CuAl2 (I4/mcm), randomly distributed Cu_Al substitutional defects, 6.2 per 100 lattice sites, or 9% of the Al sites, atoms at rest, averaged over directions; r2SCAN + Kubo-Greenwood on PBEsol geometries (remark: not checked against measurements); residual resistivity 12.0 μΩ cm; residual resistivity per defect concentration 1.9 μΩ cm per % of sites
Mo3Al (Pm-3n), Al lattice sites left vacant at random, 6.2 per 100 lattice sites, or 25% of the Al sites, atoms at rest, averaged over directions; LDA + Kubo-Greenwood on PBEsol geometries (remark: not checked against measurements); residual resistivity 79.2 μΩ cm; residual resistivity per defect concentration 13 μΩ cm per % of sites
TiN (Fm-3m), randomly distributed C_N substitutional defects, 2.9 per 100 lattice sites, or 6% of the N sites, atoms at rest, averaged over directions; PBEsol + Kubo-Greenwood (remark: not checked against measurements; the extrapolation to zero broadening is over 20% unsure); residual resistivity 2.4 μΩ cm; residual resistivity per defect concentration 0.83 μΩ cm per % of sites
W2N (I41/amd), N lattice sites left vacant at random, 12.0 per 100 lattice sites, or 36% of the N sites, atoms at rest, averaged over directions; r2SCAN + Kubo-Greenwood on PBEsol geometries (remark: not checked against measurements); residual resistivity 93.4 μΩ cm; residual resistivity per defect concentration 7.8 μΩ cm per % of sites
Pt2Si (I4/mmm), antisite mixing between the sublattices, long-range order parameter 0.75, where 1 is ordered and 0 random, atoms at rest, averaged over directions; r2SCAN + Kubo-Greenwood on PBEsol geometries (remark: not checked against measurements; spin-orbit coupling, which is left out, would probably raise it; even the perfect host changes shape in PBEsol, so it may not keep this structure; the lattice partly rebuilt itself on relaxing; a cell changed shape, which a film might not allow); residual resistivity 110 μΩ cm
HfN (Fm-3m), randomly distributed Al_Hf substitutional defects, 2.9 per 100 lattice sites, or 6% of the Hf sites, atoms at rest, averaged over directions; PBEsol + Kubo-Greenwood (remark: not checked against measurements); residual resistivity 11.4 μΩ cm; residual resistivity per defect concentration 4.0 μΩ cm per % of sites
Cr3Si (Pm-3n), antisite mixing between the sublattices, long-range order parameter 0.75, where 1 is ordered and 0 random, atoms at rest, averaged over directions; PBEsol + Kubo-Greenwood (remark: not checked against measurements); residual resistivity 99.8 μΩ cm
NiSi (Pnma), randomly distributed Ni_Si substitutional defects, 6.2 per 100 lattice sites, or 12% of the Si sites, atoms at rest, averaged over directions; LDA + Kubo-Greenwood on PBEsol geometries (remark: not checked against measurements; many defects may have changed form on relaxing; a cell changed shape, which a film might not allow; not fully relaxed); residual resistivity 88.4 μΩ cm; residual resistivity per defect concentration 14 μΩ cm per % of sites